r2SCAN+rVV10 predicts that the reaction Ru(dmbd)(CO)2* + H2 → Ru(dmbd)(CO)(H2)* + CO on amorphous MoO3 with 4.1 OH per nm² (a model of molybdenum's native oxide), carrying the product of Ru(dmbd)(CO)3 → Ru(dmbd)(CO)2* + CO (cell footprint 1.46 nm²) (remark: not checked against measurements; from a constrained structure, not a true saddle; its electronic state is in doubt; one patch of a glass that a learned potential made; the precursor's own reaction is doubtful) has an activation barrier (from the adsorbed state) of 1.20 eV and a transition-state energy (relative to the separated reactants) of 1.06 eV.
optB88-vdW//r2SCAN+rVV10 predicts that the reaction [C5H4N]* + Ru(tmm)(CO)3 → [C5H4N]Ru(tmm)(CO)2* + CO (Ru(tmm)(CO)3 = tricarbonyl(trimethylenemethane)ruthenium) at a full inhibitor layer of pyridine (bound by pyridine → C5H4N* + ½ H2; 4.2 per nm²) on Pt (111), bare (cell footprint 1.67 nm²) (remark: not checked against measurements; a structure isn't fully relaxed; other bonds change too; the top may be a constrained point on the way into the layer) has a transition-state energy (relative to the separated reactants) of 2.43 eV.
transition-state theory on HSE06-D3(BJ)//r2SCAN+rVV10 predicts that the reaction O-H* + Ru(tmm)(CO)3 → O-Ru(CO)3(tmm·H)* (Ru(tmm)(CO)3 = tricarbonyl(trimethylenemethane)ruthenium) on Si₀.₅Ge₀.₅(100) carrying OH on the Si and H on the Ge of each dimer, alternately on either side of the row (at a gas pressure of 10 Pa, in a 1.22 nm² simulation cell) (remark: r2SCAN+rVV10 missed its lab check on sticking probabilities; a lower path may exist; one random arrangement of the alloy; the product can fall back, so it assumes a further step that takes 1 s; the saddle covers only part of the step; the saddle may be that of another motion) has a log10 of the net rate per site in s⁻¹, ignoring competing reactions (150 °C) of -7.8, a log10 of the net rate per site in s⁻¹, ignoring competing reactions (250 °C) of -8.9, a log10 of the net rate per site in s⁻¹, ignoring competing reactions (350 °C) of -9.8 and a log10 of the net rate per site in s⁻¹, ignoring competing reactions (450 °C) of -10.4.
transition-state theory on rev-vdW-DF2//r2SCAN+rVV10 (no better than guessing on published processes) predicts that the initial uptake of tetrakis(tert-butoxo)hafnium with no inhibitor on bare Cu(111) versus amorphous Al2O3 with 7.2 F per nm² (precursor at 10 Pa) (remark: this method missed its lab check on sticking probabilities; first steps on ideal surfaces, not a film's selectivity; one patch of a glass that a learned potential made; the limits are for a further step that takes 1 s or no time; the slab has a lower form; this approach missed its lab check on selectivity; uptake on fluorinated Al2O3 may be too high) has a lower limit of log10 of the uptake rate on Cu(111) over that on fluorinated Al2O3 (250 °C) of -7.8, a lower limit of log10 of the uptake rate on Cu(111) over that on fluorinated Al2O3 (350 °C) of -9.7, a upper limit of log10 of the uptake rate on Cu(111) over that on fluorinated Al2O3 (250 °C) of -4.9 and a upper limit of log10 of the uptake rate on Cu(111) over that on fluorinated Al2O3 (350 °C) of -5.4.
transition-state theory on r2SCAN+rVV10 gives the reaction Mo(NtBu)2(NMe2)2 → C12H29MoN4* + H* (by C-H scission; Mo(NtBu)2(NMe2)2 = bis(tert-butylimido)bis(dimethylamido)molybdenum) on Cu (111), bare (at a gas pressure of 10 Pa, in a 1.48 nm² simulation cell) (remark: this method missed its lab check on sticking probabilities; assumes that the H is carried off) a log10 of the net rate per site in s⁻¹, ignoring competing reactions (150 °C) of 2.1, a log10 of the net rate per site in s⁻¹, ignoring competing reactions (250 °C) of 3.8, a log10 of the net rate per site in s⁻¹, ignoring competing reactions (350 °C) of 2.8 and a log10 of the net rate per site in s⁻¹, ignoring competing reactions (450 °C) of 1.8.
transition-state theory on rev-vdW-DF2//r2SCAN+rVV10 predicts that the reaction [C4H10Si]* + Ru(tmm)(CO)3 → [C4H10Si]Ru(tmm)(CO)2* + CO (Ru(tmm)(CO)3 = tricarbonyl(trimethylenemethane)ruthenium) at a full inhibitor layer of butylsilane (bound by SiH3(nBu) → SiC4H10* + H2; 6.3 per nm²), less one molecule per cell, on Ru (0001), bare (at a gas pressure of 10 Pa, in a 1.57 nm² simulation cell) (remark: not checked against measurements; a structure isn't fully relaxed; from a constrained structure, not a true saddle; the final products' energy is unknown; the reference layer relaxed to a lower form; with estimated vibrations) has a log10 of the net rate per site in s⁻¹, ignoring competing reactions (150 °C) of -78.3, a log10 of the net rate per site in s⁻¹, ignoring competing reactions (250 °C) of -63.6 and a log10 of the net rate per site in s⁻¹, ignoring competing reactions (350 °C) of -53.5.
r2SCAN+rVV10 gives the reaction Ru(chd)(CO)3 → Ru(chd)(CO)2* + CO* (Ru(chd)(CO)3 = tricarbonyl(1,3-cyclohexadiene)ruthenium) at a full inhibitor layer of 3-hexyne (bound by hexyne → C6H9* + ½ H2; 2.8 per nm²), less one molecule per cell, on clean TiN(100) (cell footprint 1.78 nm²) (remark: not checked against measurements) a reaction energy (from the separated reactants to the adsorbed products) of -0.19 eV.
rev-vdW-DF2//r2SCAN+rVV10 predicts that the reaction MoCl5 → MoCl4* + Cl* on amorphous HfO2 with 6.7 F per nm² (1.19 nm² cell) (remark: r2SCAN+rVV10 missed its lab check on barriers; a lower path may exist; one patch of a glass that a learned potential made; the slab has a lower form) has an activation barrier (from the adsorbed state) of 0.13 eV and a transition-state energy (relative to the separated reactants) of -1.22 eV.
rev-vdW-DF2//r2SCAN+rVV10 gives the reaction HfCp(NMe2)3 → C11H22HfN3* + H* (by C-H scission; HfCp(NMe2)3 = (cyclopentadienyl)tris(dimethylamido)hafnium) on uncovered WC(0001) terminated by W (cell footprint 0.88 nm²) (remark: not checked against measurements) a reaction energy (from the separated reactants to the adsorbed products) of -4.55 eV.
optB88-vdW//r2SCAN+rVV10 predicts that the reaction O-H* + Ru(dmbd)(CO)3 → O-Ru(CO)3(dmbd·H)* (Ru(dmbd)(CO)3 = tricarbonyl(2,3-dimethylbutadiene)ruthenium) on hydroxylated hexagonal La2O3(0001), with 10.0 OH per nm² (1.20 nm² cell) (remark: r2SCAN+rVV10 missed its lab check on barriers; a lower path may exist; other bonds change too; the slab has a lower form; the surface has many forms, and lower ones may exist) has an activation barrier (from the adsorbed state) of 1.69 eV and a transition-state energy (relative to the separated reactants) of 0.79 eV.
transition-state theory on rev-vdW-DF2//r2SCAN+rVV10 predicts that the reaction Hf(NMe2)4 → C8H23HfN4* + H* (by C-H scission; Hf(NMe2)4 = tetrakis(dimethylamido)hafnium) at a full inhibitor layer of tris(dimethylamino)(methyl)silane (bound by SiMe(NMe2)3 → SiC5H15N2* + C2H6N*; 1.3 per nm²), less one molecule per cell, on W (110), bare (at a gas pressure of 10 Pa, in a 1.48 nm² simulation cell) (remark: not checked against measurements; with estimated vibrations) has a Arrhenius activation energy of the reaction from the adsorbed state (250 °C) of 0.34 eV, a log10 of the rate constant of the reaction from the adsorbed state in s⁻¹ (250 °C) of 9.9, a log10 of the reverse rate constant in s⁻¹ (250 °C) of 4.2 and a log10 of the reaction probability per collision (250 °C) of 0.0.
transition-state theory on rev-vdW-DF2//r2SCAN+rVV10 predicts that the reaction O-[C3H9Si]* + Al(iBu)3 → O-Al(iBu)2* + [C3H9Si]iBu (Al(iBu)3 = triisobutylaluminium) at a full inhibitor layer of (dimethylamino)trimethylsilane (bound by SiMe3(NMe2) + H* → SiC3H9* + C2H7N; 0.7 per nm²) on methylated amorphous SiO2 (a model of SiOCH), with 2.8 Si-CH3 and 1.4 OH per nm² (1.45 nm² cell, gas at 10 Pa) (remark: not checked against measurements; one patch of a glass that a learned potential made; the slab may have a lower form; with estimated vibrations) has a log10 of the rate constant of the reaction from the adsorbed state in s⁻¹ (250 °C) of -6.8.
r2SCAN+rVV10 gives the reaction O-H* + MoCl5 → O-MoCl4* + HCl at a full inhibitor layer of trimethoxy(propyl)silane (bound by Si(nPr)(OMe)3 + H* → SiC5H13O2* + CH4O; 1.6 per nm²), less one molecule per cell, on a-Ta₂O₅ slab with 4.7 surface OH per nm² (cell footprint 1.27 nm²) (remark: not checked against measurements; one patch of a glass that a learned potential made; the slab has a lower form) a transition-state energy (relative to the separated reactants) of -0.91 eV, an activation barrier (from the adsorbed state) of 0.50 eV, a shift of the transition-state energy by the inhibitor (inhibited less uninhibited surface, each at its best site) of 1.24 eV, a reaction energy (from the separated reactants to the adsorbed products) of -1.45 eV and a reaction energy (from the separated reactants to the separated products) of -1.21 eV.
r2SCAN+rVV10 predicts that the reaction Si-H* + Ru(PhEt)(Et-chd) → Si-Ru(Et-chd)(PhEt·H)* (Ru(PhEt)(Et-chd) = (1-ethyl-1,4-cyclohexadiene)(ethylbenzene)ruthenium) on H-terminated 4H-SiC(0001) (one H per surface Si atom) (cell footprint 0.98 nm²) (remark: this method missed its lab check on barriers; a higher saddle may lie on the way; a lower path may exist; crowded by its periodic images; on the hexagonally stacked one of this polytype's two terraces) has an activation barrier (from the adsorbed state) of 2.50 eV.
transition-state theory on r2SCAN+rVV10 gives the reaction Si-H* + Hf(MeCp)2Me(OMe) → Si-Hf(MeCp)2(OMe)* + CH4 (Hf(MeCp)2Me(OMe) = methoxo(methyl)bis(methylcyclopentadienyl)hafnium) on Si(110), with one H on each top Si atom (1.25 nm² cell, gas at 10 Pa) (remark: not checked against measurements) a Arrhenius activation energy of desorption of the gaseous product (250 °C) of 0.06 eV, a log10 of the prefactor of desorption of the gaseous product in s⁻¹ (250 °C) of 13.1 and a log10 of the rate constant of desorption of the gaseous product in s⁻¹ (250 °C) of 12.6.
transition-state theory on r2SCAN+rVV10 gives the reaction O-H* + Ru(acac)2(CO)2 → O-Ru(acac)(CO)2* + Hacac (Ru(acac)2(CO)2 = bis(acetylacetonato)dicarbonylruthenium) on a-Al₂O₃ slab with 7.2 surface OH per nm² (at a gas pressure of 10 Pa, in a 2.22 nm² simulation cell) (remark: not checked against measurements; one patch of a glass that a learned potential made; the slab has a lower form) a Arrhenius activation energy of desorption of the gaseous product (250 °C) of 1.48 eV, a log10 of the prefactor of desorption of the gaseous product in s⁻¹ (250 °C) of 18.9 and a log10 of the rate constant of desorption of the gaseous product in s⁻¹ (250 °C) of 4.7.
rev-vdW-DF2//r2SCAN+rVV10 predicts that the reaction Ta(NtBu)(NMe2)3 → C10H26N4Ta* + H* (by C-H scission; Ta(NtBu)(NMe2)3 = (tert-butylimido)tris(dimethylamido)tantalum) at a full inhibitor layer of (dimethylamino)trimethylsilane (bound by SiMe3(NMe2) → SiC5H14N* + ½ H2; 2.0 per nm²) on Mo (110), bare (cell footprint 1.54 nm²) (remark: not checked against measurements; a product has no bond to the surface, and might desorb) has a reaction energy (from the separated reactants to the adsorbed products) of 0.31 eV.
transition-state theory on optB88-vdW//r2SCAN+rVV10 gives MoO2Cl2 adsorbed on a full inhibitor layer of trimethoxy(propyl)silane (bound by Si(nPr)(OMe)3 + H* → SiC5H13O2* + CH4O; 2.0 per nm²) on a-WO₃ with 4.1 OH/nm² (W native oxide model) (cell footprint 1.46 nm²) (remark: not checked against measurements; one patch of a glass that a learned potential made; with estimated vibrations) a Arrhenius activation energy of molecular desorption (400 °C) of 0.71 eV, a log10 of the rate constant of molecular desorption in s⁻¹ (250 °C) of 11.0 and a log10 of the rate constant of molecular desorption in s⁻¹ (400 °C) of 12.5.
RPBE//r2SCAN+rVV10 predicts that the reaction HfCl4 → HfCl3* + Cl* on bare tetragonal W2N(001), of the β-Mo2N type (1.46 nm² cell) (remark: r2SCAN+rVV10 missed its lab check on barriers; its electronic state is in doubt; the slab has a lower form) has an activation barrier (from the adsorbed state) of 0.79 eV and a transition-state energy (relative to the separated reactants) of -1.26 eV.
r2SCAN+rVV10 predicts that HfCl4 adsorbed on a full inhibitor layer of pyridine (bound by pyridine → pyridine*; 1.9 per nm²), less one molecule per cell, on disordered RuO2 layer on Ru(0001), with 3.8 OH per nm² (a model of ruthenium's native oxide) (1.57 nm² cell) (remark: a better pose may have been missed; one patch of a glass that a learned potential made) has a shortest distance from the molecule's Cl to the surface's Ru of 2.76 Å, a shortest distance from the molecule's Hf to the surface's O of 2.08 Å, a height of the precursor's Hf above the undisturbed layer's top heavy atom of -2.4 Å and a net Bader charge of the adsorbed molecule of -0.08 e.
transition-state theory on HSE06-D3(BJ)//r2SCAN+rVV10 predicts that the reaction Ge-H* + aniline → Ge-NHPh* + H2 on Ge(100)-(2×1):H with one H per dimer atom (at a gas pressure of 10 Pa, in a 1.28 nm² simulation cell) (remark: r2SCAN+rVV10 missed its lab check on sticking probabilities; a lower path may exist; with estimated vibrations) has a log10 of the net rate per site in s⁻¹, ignoring competing reactions (150 °C) of -19.4, a log10 of the net rate per site in s⁻¹, ignoring competing reactions (250 °C) of -15.8, a log10 of the net rate per site in s⁻¹, ignoring competing reactions (350 °C) of -13.3 and a log10 of the net rate per site in s⁻¹, ignoring competing reactions (450 °C) of -11.5.